CoPO<sub>4</sub> in P2<sub>1</sub>/c | r²SCAN+U | electron effective mass: 8.30 m_e
CaTi2Al20 in Fd-3m | r2SCAN | mean Bader charge (Ca): 1.27 e | mean Bader charge (Ti): 0.73 e | mean Bader charge (Al): -0.14 e
YbGeBr4 in P2/m | r²SCAN+rVV10 shifted to the HSE06 gap | refractive index at long wavelengths: 2.15 | electronic permittivity: 4.61 | refractive index at 589 nm: 2.55 | birefringence at long wavelengths: 0.193 | birefringence at 589 nm: 0.651 | onset of direct absorption at 1 per μm: 2.03 eV
Nb2CoIr9 in P4/mmm | r2SCAN (remark: metallic, and in good metals electrons carry most of the heat) | bulk over shear modulus: 1.69 | longitudinal sound speed: 5.56 km/s | transverse sound speed: 3.20 km/s | mean sound speed: 3.55 km/s | Debye temperature: 434 K | minimum lattice thermal conductivity: 1.1 W/(m K)
SrPd<sub>2</sub>S<sub>4</sub> in P2<sub>1</sub>/m | r2SCAN | electron mass (at 17° from [101]): 0.49 m_e | electron mass (along b): 0.84 m_e | electron mass (at 12° from [10−1]): 1.1 m_e
Na<sub>2</sub>AgMgF<sub>6</sub> in P2<sub>1</sub>/c | HSE06 | theoretical band gap: 3.1 eV
CsCu<sub>3</sub>TiS<sub>4</sub> in P2<sub>1</sub>/m | r2SCAN | formation energy: -1.0 eV/atom
Mg<sub>2</sub>SnNb<sub>2</sub>O<sub>8</sub> in C2/c | r²SCAN + spin-orbit coupling | valence spin splitting: 0.00 meV | valence spin splitting coefficient α: 0.00 eV Å | conduction spin splitting: 0.00 meV | conduction spin splitting coefficient α: 0.00 eV Å
La<sub>3</sub>ZnGa<sub>3</sub>Ge<sub>2</sub> in P-62m | r2SCAN | electrons per atom (filled shells, Ga 4s): 1.2 | band centre from the Fermi level (filled shells, Ga 4s): -6.07 eV | electrons per atom (filled shells, Ga 4p): 2.1 | band centre from the Fermi level (filled shells, Ga 4p): -2.81 eV | electrons per atom (filled shells, Ge 4s): 1.3 | band centre from the Fermi level (filled shells, Ge 4s): -8.23 eV
Cu<sub>3</sub>Mo<sub>2</sub>O<sub>10</sub> in P2<sub>1</sub>/c | r2SCAN | effective density of valence states at 300 K: 7.3e+19 per cm³ | distance to the next valence band of its spin: 0.00 eV | distance to the valence top of the other spin: 0.36 eV
C15 PuRh<sub>2</sub> | r2SCAN | mean Bader charge (Pu): 1.25 e | mean Bader charge (Rh): -0.63 e
La<sub>2</sub>IrSi<sub>3</sub> in Fmmm | r2SCAN | colour CIELAB (L*): 75 | colour CIELAB (a*): -1 | colour CIELAB (b*): 2 | colour CIELAB (C*): 2
Pu(BF<sub>4</sub>)<sub>3</sub> in P6<sub>3</sub>/m | HSE06 | theoretical band gap: 3.7 eV
ScTaRu2 in Fm-3m | r2SCAN | wavelength (dip in reflectance): 570 nm | reflectance (dip in reflectance): 49 %
Ag<sub>4</sub>PbCl<sub>6</sub> in Cm | r²SCAN+rVV10 shifted to the HSE06 gap | refractive index at 589 nm (along b): 2.13 | refractive index at 589 nm (nearly perpendicular to the ab plane): 2.17 | refractive index at 589 nm (at 4° from a): 2.21
KPbSbBr<sub>6</sub> in P-31c | r²SCAN+rVV10 | hole mass (in the ab plane): 29 m_e | hole mass (along c): 13 m_e